Within r²SCAN, an O atom (bonded to 1 In, 1 Ga and 1 Zn; 3.95 Å from the defect) at an O vacancy (charge +2; the missing O was bonded to 3 In; nearest metals In at 2.4 Å, In at 2.6 Å, In at 2.9 Å, Zn at 3.1 Å and In at 4.0 Å) in low-density non-crystalline InGaZnO<sub>4</sub> (mass density 4.75 g/cm³) (remark: not checked against measurements; a learned potential made the glass; without the cell's charged background, about 0.2 eV higher per unit of positive charge; with the core hole its sign may differ) is found to have a ΔE<sub>B</sub>(O 1s, initial state) with respect to the pristine-film O average of 0.24 eV and an initial-state O 1s core-level binding energy shift relative to the same atom in the defect-free structure of 0.32 eV.
H interstitial in amorphous In-Ga-Zn-O (In:Ga:Zn = 1:2:1) (realization no. 6 of the 171-atom cell) was studied in HISS (remark: a learned potential made the glass; the activation energy is too high, to judge by measurements), where its macroscopic migration barrier, highest saddle on the easiest long-range path minus deepest-site energy, q = +1 equals 1.46 eV.
Within rev-vdW-DF2, MoO2(NH3) adsorbed on Mo/N-terminated β-Mo2N(001) is found to have a net adsorbate charge (Bader partitioning of the electron density) of -0.82 e, a Δφ on adsorption at 1.08 nm² per adsorbate of -0.82 eV and a highest unscaled harmonic adsorbate frequency ω<sub>max</sub> of 3480 cm⁻¹.
Within HSE, a •Si≡O_3 centre near the Si(001)/SiO<sub>2</sub> interface (model 2) (2.6 Å into the amorphous SiO2 from interface 1, total charge 0, reaction: Si• + NH3 → Si-NH2 + H) (remark: one path at one site in one model; the released atom ends up bonded, not free; an end point may not be fully relaxed; not checked against measurements) is found to have a relative energy of the initial state (zero: separated neutral dangling bond and NH<sub>3</sub> gas molecule) of 0.47 eV.
the gas-phase reaction MoO2Br2 + B(OH)(OSiH3)2 → MoO2(OB(OSiH3)2)Br + HBr (second reactant: a molecular model of boron's hydroxyl; surface modeled: silica) was studied in r2SCAN-D4//ωB97X-D3(BJ) (remark: not checked against measurements; another of the model's groups binds in the highest saddle, which may lie too low), where its enthalpy of activation at 298 K (singlet pathway, from separated reactants) equals 46.0 kJ/mol.
Within DD-PBE0 on HSE06 geometries, a vacancy of Al next to a vacancy of N in wurtzite AlN in P63mc (charge -1, spin 1/2, about Cs symmetry, nucleus: Al with 3 N at 1.84 to 1.85 Å, with the most spin, mean of 2 alike) (remark: the isotropic part lacks core polarization) is found to have an isotropic component of the aluminum-27 hyperfine interaction of 107 MHz and a b(²⁷Al) = (A<sub>∥</sub> − A<sub>iso</sub>)/2 of 16.4 MHz.
the Ga_Al defect in the first atomic plane of the Al-terminated (001) facet of θ-CuAl<sub>2</sub> was studied in rev-vdW-DF2 (remark: run without spin, though it may be magnetic), where its height of Ga relative to the top atomic plane of the clean surface equals 0.03 Å, its distance of Ga from the ideal lattice position equals 0.10 Å, its Ga–Cu nearest-neighbour distance equals 2.53 Å, its Ga–Al nearest-neighbour distance equals 2.59 Å, its net charge on gallium (Bader partitioning) equals -0.24 e and its maximum relaxation distance of any host atom equals 0.07 Å.
Within PBE0-D3(BJ)//ωB97X-D3(BJ), the gas-phase dissociative electron attachment e⁻ + ZrCl3(NH2) → ZrCl2(NH2)⁻ + Cl (remark: not checked against measurements) is found to have a thermochemical onset at 0 K of 4.18 eV.
A suspended (111)-oriented film, 1.78 nm in thickness, of cubic iridium in Fm-3m, no. 225 (slab of 8 atomic layers, ordered N adlayer (7.8 atoms/nm²) on the top surface, 300 K, transport along [10-1]) was studied in PBEsol on rescaled r2SCAN geometries (remark: not checked against measurements), where its G<sub>ball</sub>/W equals 33.5 G₀/nm, its ballistic electrical conductance divided by cross-section area equals 1.47 ×10¹⁵ S/m², its area-normalized ballistic conductance relative to bulk equals 0.718, its (σ/τ)/(σ/τ)_bulk at equal constant τ equals 0.505 and its ballistic conductance relative to the clean film along the same crystal direction equals 0.845.
Within transition-state theory with Eckart tunneling on ωB97M-V//ωB97X-D3(BJ), the gas-phase reaction Al(CH3CH(CH3)O)(CH3)2 + SiH3OSiOSiH3 → Al(Si(CH3)(OSiH3)2)(CH3CH(CH3)O)(CH3) (second reactant: a molecular model of a twofold Si, which is a silylene; surface modeled: silica) (remark: not checked against measurements; overstated, as the saddle lies below the reactants) is found to have a base-10 logarithm of the high-pressure-limit probability of reaction per collision at 100 °C of -4.5, a base-10 logarithm of the high-pressure-limit probability of reaction per collision at 200 °C of -5.2, a base-10 logarithm of the high-pressure-limit probability of reaction per collision at 300 °C of -5.5 and a base-10 logarithm of the high-pressure-limit probability of reaction per collision at 400 °C of -5.8.
P substituting for Al at the Σ3 (112)[1-10] symmetric tilt grain boundary in CsCl-type NiAl (2.49 solute atoms per nm²) was studied in LAK + Landauer transport (remark: the same calculation in r2SCAN missed its lab check on pure metals' clean boundaries; may not be converged), where its impurity-induced excess boundary resistance (resistance × area) equals 0.129 fΩ m², its area-normalized resistance equals 0.435 fΩ m², its average probability of electron reflection equals 31.3 % and its Landauer conductance divided by cross-sectional area equals 0.7185 ×10¹⁵ S/m².
Within PBEsol on r2SCAN+rVV10 geometries, a substrate-free ZrO<sub>2</sub> film with a thickness of 8 cation layers, cut parallel to the (011) plane of the polar Pca21 crystal (top and bottom surfaces each with 3 adsorbed H<sub>2</sub>O per 38 Å² cell, polar direction c) (remark: the same calculation in r2SCAN+rVV10 missed its lab check; includes the effect of the field from its faces' net charge; rough, as the bare film leaves this phase) is found to have an integral adsorption energy per H<sub>2</sub>O, starting from the uncovered film (negative for exothermic uptake) of -1.000 eV.
Within r2SCAN-D4/SMD//B3LYP-D4 with 12 explicit outer waters, the aqueous complexation of [Sn(NH<sub>3</sub>)(H<sub>2</sub>O)<sub>5</sub>]²⁺ by NH<sub>3</sub> yielding [Sn(NH<sub>3</sub>)<sub>2</sub>(H<sub>2</sub>O)<sub>2</sub>]²⁺ + 3 H<sub>2</sub>O (remark: the same calculation in ωB97M-V/SMD missed its lab check; the method's mean absolute error on like measurements is 1.9 log units) is found to have a binding constant expressed as log10 K at 25 °C of 5.9.
The reaction N-Hf(NEtMe)3* + N2H4 → N-Hf(NEtMe)2(NHNH2)* + HNEtMe (co-reactant's ligand exchange; following N-H* + Hf(NEtMe)4 → N-Hf(NEtMe)3* + HNEtMe; the grafted Hf is bonded to one NH and one NH2 of the surface) on β-Si<sub>3</sub>N<sub>4</sub>(0001) terminated with 6.0 NH<sub>2</sub> and 6.0 NH groups per nm² (periodic surface cell, 1.50 nm²) was studied in transition-state theory on ωB97M-V//r2SCAN+rVV10 (remark: r2SCAN+rVV10 missed its lab check on barriers; a higher saddle may lie on the way), where its log10 k<sub>ads</sub>→TS (k in s⁻¹) at 100 °C equals -0.9, its log10 k<sub>ads</sub>→TS (k in s⁻¹) at 200 °C equals 2.1, its log10 k<sub>ads</sub>→TS (k in s⁻¹) at 300 °C equals 4.1 and its log10 k<sub>ads</sub>→TS (k in s⁻¹) at 400 °C equals 5.4.
The reaction O-Hf(NEt2)3* → O-Hf(NHEt)(NEt2)2* + CH2=CH2 (alkene elimination; following O-H* + Hf(NEt2)4 → O-Hf(NEt2)3* + HNEt2; the grafted Hf is bonded to one O and one OH of the surface) on α-cristobalite SiO<sub>2</sub>(101) with 4.9 Q3 silanols (single Si-OH) per nm² (periodic surface cell, 1.63 nm²) was studied in rev-vdW-DF2//r2SCAN+rVV10 (remark: not checked against measurements), where its net reaction energy to the desorbed, separated products equals 1.14 eV, its best-site reaction energy, products separated equals 0.77 eV, its reaction energy, final state = products on the surface before desorption equals 0.81 eV and its energy needed to release the adsorbed product into the gas phase equals 0.33 eV.
*SiI<sub>4</sub> → *SiI<sub>3</sub> + *I on NiSi<sub>2</sub>(111) (Si-terminated) was studied in rev-vdW-DF2, where its I-Si bond length in the transition state (breaking bond) equals 3.41 Å, its magnitude of the imaginary frequency at the transition state in the rigid-slab approximation equals 17 cm⁻¹, its q<sub>Bader</sub>(ads) at the TS equals -0.69 e and its zero-point energy contribution to the forward activation barrier equals 0.00 eV.
The point defect As<sub>O</sub> in monoclinic gallium(III) oxide (3-fold Ga-coordinated O site, mean distance 1.87 Å, total magnetic moment 1 μB for q = +2 and 0 μB for q = +1, metastable configuration for q = +2) was studied in HISS + one-dimensional multiphonon theory with HSE06 coupling (remark: one charge is never the lowest (negative U); from an extrapolated curve; other routes probably dominate; depends on where the coupling is taken; such values missed their lab check badly, and real capture can be far faster), where its σ<sub>n</sub> (direct multiphonon, 300 K, q = +2) equals 5.9e-24 cm².
Within optB86b-vdW on r2SCAN geometries, Ru impurity in hexagonal zirconium in P6<sub>3</sub>/mmc, no. 194 (remark: the same calculation in r2SCAN missed its lab check) is found to have an activation energy for interstitial diffusion at equilibrium, referenced to the most stable site of 0.95 eV.
Within transition-state theory on rev-vdW-DF2//r2SCAN+rVV10, the reaction Ru(EtCp)2 → Ru(EtCp)* + EtCp* (Ru(EtCp)2 = bis(ethylcyclopentadienyl)ruthenium) at a full inhibitor layer of 3-hexyne (bound by hexyne → C6H9* + ½ H2; 3.4 per nm²) on clean tungsten (110) surface (1.48 nm² supercell, gas pressure 10 Pa) (remark: not checked against measurements; from a constrained structure, not a true saddle; its electronic state is in doubt; with estimated vibrations) is found to have a common logarithm of the forward reaction rate coefficient (per second, from the adsorbed state) at 250 °C of -72.1.
a dangling bond on a Si atom with two Si-Ge bonds and one Si-O bond near the interface of a HfO<sub>2</sub>/SiO<sub>2</sub> gate stack on Si<sub>0.75</sub>Ge<sub>0.25</sub>(001) pseudomorphically strained to Si (0.4 Å into the Si0.75Ge0.25 from interface 4, the lower (001) face of Si0.75Ge0.25 against SiO2, total charge 0, reaction: Si-H + HF → Si-F + H2) was studied in r²SCAN (remark: one path at one site in one model; the products have a lower arrangement; not checked against measurements), where its E<sub>TS</sub> − E<sub>FS</sub> equals 2.46 eV and its energy of reaction (final minus initial state) equals -0.53 eV.
gaseous MoCl4(NEtMe)⁻ (triplet, anion of: tetrachloro(ethylmethylamido)molybdenum) was studied in ωB97X-D3(BJ), where its Hirshfeld partial charge on molybdenum equals 0.56 e, its Hirshfeld net atomic charge on each chlorine equals -0.35 e, its Hirshfeld fragment charge q(NEtMe) equals -0.12 e, its Hirshfeld ρ<sub>s</sub>(Mo) equals 1.68, its Hirshfeld spin density on each chlorine atom equals 0.08 and its NEtMe spin population (Hirshfeld) equals -0.01.
a substrate-free HfO<sub>2</sub> film 8 cation layers thick, cut parallel to the (100) plane of the tetragonal P42/nmc crystal (nitrogen incorporated at both surfaces, 1 × (2 N replacing 3 O) per side in each 37 Å² surface cell, axes of the 3.6 × 3.6 × 5.2 Å cell) was studied in r2SCAN on r2SCAN+rVV10 geometries (remark: not checked against measurements; it may have no barrier to the lower form; only metastable), where its surface energy σ (mean of both faces, relative to the crystal and free NH3 and H2O at 0 K) equals 3.59 J/m², its energy measured from bulk monoclinic (P21/c) and reservoirs of free NH<sub>3</sub> and H<sub>2</sub>O at 0 K equals 1177.6 meV per cation and its magnitude of the vacuum-level offset between the two faces equals 0.00 eV.
Si–Si bond scission in SiH<sub>3</sub>-SiH<sub>3</sub> (Si cluster model) by aqueous H<sub>2</sub>F<sub>3</sub>⁻ (3 additional explicit H₂O, etchant at 1 mol L⁻¹, associative reaction path) was studied in DLPNO-CCSD(T)/CBS//B3LYP-D4 plus ωB97M-V/SMD solvation (remark: this method missed its lab check; the change with temperature is unreliable), where its log10 k (Eyring, per bond, k in s⁻¹, 80 °C, 1 M etchant) equals -3.8.
the aqueous cleavage of the Al-O bond of Al(OH)2(H2O)-OSi(OH)3 (a cluster model of a silicate of Al) by NH2OH (by its O) (3 further explicit waters, etchant at 1 mol/L, a path on which the metal first binds the new group) was studied in LC-ωPBE-D3(BJ)/SMD//B3LYP-D4 (remark: this method missed its lab check; the metal has fewer neighbors than in many solids, so may react far more easily than its film; the metal may hold too few waters; ωB97M-V's barriers on metals are below measured ones; forms with a further bridge, which can be much lower, were left out), where its ΔG‡(25 °C, largest rise from reactants or any earlier minimum) equals 54.7 kJ/mol and its log10 k (Eyring, per bond, k in s⁻¹, 25 °C, 1 M etchant) equals 3.2.
Within rev-vdW-DF2, the Mo<sub>3</sub>Si(110) slab with one C atom substituted at the Mo site 0.6 Å below its Si-terminated surface (off-site relaxation of C) is found to have a height of C relative to the top atomic plane of the clean surface of -0.96 Å, a distance of C from the ideal lattice position of 1.17 Å, a C–Si nearest-neighbour distance of 1.90 Å, a C–Mo nearest-neighbour distance of 2.09 Å, a net charge on carbon (Bader partitioning) of -1.46 e and a maximum relaxation distance of any host atom of 0.30 Å.
The point defect V<sub>Al</sub> in trigonal Al<sub>3</sub>Pd<sub>2</sub> in P-3m1, no. 164 (crystallographic position 2d, occupied by Al in the ideal crystal) was studied in r2SCAN + defect scattering theory (remark: not checked against measurements), where its isotropic average of the dilute-limit defect resistivity per at.% equals 15.5 μΩ cm per at.%, its specific residual resistivity along the a axis (dilute limit) equals 11.6 μΩ cm per at.% and its out-of-plane (c-axis) residual resistivity per at.%, dilute limit equals 23.2 μΩ cm per at.%.
Within r²SCAN, a Si vacancy near the SiO<sub>2</sub>/4H-SiC(0001) and (000-1) interfaces (SiO<sub>2</sub> on Si-face 4H-SiC(0001), interface 1, 5.8 Å deep in the 4H-SiC, site with 4 C neighbours) (remark: one site in one model; the same calculation in HSE06 missed its lab check) is found to have a thermodynamic charge-state transition energy (-2/-3) measured from the valence band top of 4H-SiC of 2.51 eV.
Within optB88-vdW//r2SCAN+rVV10, tricarbonyl(trimethylenemethane)ruthenium adsorbed on a full inhibitor layer of ethanethiol (bound by EtSH → C2H5S* + ½ H2; 6.3 per nm²), less one molecule per cell, on clean ruthenium (0001) surface (simulation cell cross-section 1.57 nm²) (remark: not checked against measurements) is found to have an adsorption energy for molecular (undissociated) adsorption, negative if favourable of -0.54 eV.
Within r2SCAN+rVV10, single K atom on free-standing ML 1H-MoS<sub>2</sub> with an in-plane S divacancy, both vacancies in the top face at adjacent sites (relaxed adsorption configuration, approached from below) is found to have a Bader partial charge of potassium of 0.90 e, a K magnetic moment (Hirshfeld) of 0.00 μB, a net spin magnetization of 1 μB and a shortest potassium–sulfur distance of 3.08 Å.
Within rev-vdW-DF2//r2SCAN+rVV10, the reaction [CHO2]* + MoCl5 → Cl* + [CHO2]MoCl4* at a full inhibitor layer of HCOOH (bound by HCOOH + OH* → CHO2* + H2O; 4.5 per nm²) on amorphous Al<sub>2</sub>O<sub>3</sub> with 7.2 OH/nm² (simulation cell cross-section 1.11 nm²) (remark: not checked against measurements; in the adsorbed product the ligand only bridges to the surface; one patch of a glass that a learned potential made; the slab has a lower form) is found to have a reaction energy from the separated reactants to the adsorbed products of -0.33 eV.
Within B3LYP-D4/C-PCM with no outer waters, aqueous [PtCl3(H2O)]⁻ (square planar, singlet) is found to have a largest harmonic wavenumber of 3773 cm⁻¹.
Within HSE06 at r2SCAN's lattice, the In<sub>Si</sub>-N<sub>Si</sub> associate in silicon (charge 0, C3v symmetry, local vibrational mode: the only one, 2-fold degenerate) is found to have a harmonic wavenumber for a supercell of 64 lattice sites with single-k-point sampling of 573 cm⁻¹.